Task: estimate the r²SCAN ΔSCF on r²SCAN+rVV10 geometries result for a surface Hf atom (bonded to 4 F and 4 O; 2.2 Å below the adsorbate-free surface's top heavy atom) beside intact adsorbed W(CO)6 on fluorinated m-HfO2(-111) slab with 18.3 F atoms per nm² of surface (adsorption density 0.76 nm⁻²) (remark: its lab check passed, but had no case like this; the surface is metastable, as it has a lower form; its calibration, in a metal, may not carry over; a bond of the surface opens; less sure, as electrons probably drifted into a level that the hole pulls down; less sure for a transition metal in a compound).
Answer: Hf 4f7/2 core-level binding energy (CLBE, from the surface's pre-adsorption vacuum level, aligned to one measured peak) 24.79 eV